Compound, Space group, Case, Functional, Remark, Result, experimental value
MoP2, "Cmc2_1, orthorhombic", -, DFT-r2SCAN, -, mean atomic volume 14.8 Å³ per atom, -
CdMg2O3, "P-3m1, trigonal", -, G0W0 with the Bethe-Salpeter equation (from r2SCAN), "estimated for the indirect exciton, with the direct one at 4.15 eV", theoretical G0W0+BSE optical gap 4.03 eV, -
CoGaZn, "P4/nmm, tetragonal", -, DFT-r2SCAN, -, volumetric mass density 8.47 g/cm³; signed distance to the hull of all other phases (positive above) 116 meV atom⁻¹; energy of cohesion 3.04 eV/atom; D(EF) 0.39 per eV per atom, -
Ba2O5Sc2, "Pbam, orthorhombic", -, r2SCANh, -, formation energy from the elements -3.44 eV/atom, -
cubic CdS, "F-43m, cubic", -, AFQMC on cohesion (against r2SCAN+rVV10), -, AFQMC correction to E_coh -0.12 eV/atom, -
Ga4GeS4, "Pa-3, cubic", (111) surface plane, DFT-r2SCAN, -, surface energy σ 0.64 J m⁻², -
LiO2Ta, "P6_3/mmc, hexagonal", -, DFT-r2SCAN, -, compression modulus 176 GPa, -
Hf2N2Ti, "C2/m, monoclinic", -, DFT-r2SCAN, -, theoretical band gap 0.00 eV, -
Zr2CuAs, P21/m, -, DFT-r2SCAN, -, formation energy from the elements -0.81 eV/atom, -
Al3IrSc4, "Pmmm, orthorhombic", -, DFT-r2SCAN, -, formation energy from the elements -0.65 eV/atom, -
TaWO5, C2/c, -, DFT-r2SCAN, -, theoretical band gap 0.39 eV, -
CdMg5O6, "C2/m, monoclinic", -, DFT-r2SCAN, -, mean atomic volume 10.0 Å³ per atom, -
Fe11Si5, "Pm-3m, cubic", -, OFR2, -, site magnetic moment (max.) 2.60 μB; magnetization 0.86 T; spin polarization ratio at the Fermi energy (absolute value) 74 %; FM stabilisation energy against the most favourable competing order 28 meV per magnetic atom, -
CFO3Rb3, "R-3c, rhombohedral", -, evGW0 from r2SCAN, -, minimum vertical QP gap in eigenvalue-only self-consistent GW with fixed W (evGW0) 7.56 eV, -
WC-type NV, "P-6m2, hexagonal", -, DFT-PBEsol, -, volumetric mass density 6.47 g/cm³; signed distance to the hull of all other phases (positive above) -197 meV atom⁻¹; D(EF) 0.14 per eV per atom, "NV (cubic, Fm-3m): density = 6.11 g/cm³"
AsFePd5, "P4/mmm, tetragonal", (001) surface plane, DFT-r2SCAN, -, surface energy σ 1.33 J m⁻², -